Computed values

At the DD-r2SCAN level, zinc substituting for hafnium ($\mathrm{Zn_{Hf}}$) in HZO (space group #7) (net spin moment: 0 μB for charge 0, 1 μB for charge -1) (remark: a lower electronic state was found; one charge is never the lowest (negative U); the host also self-traps holes; such values missed their lab check) shows an optical ionization energy (vertical) for hole detrapping from charge 0 of 6.23 eV.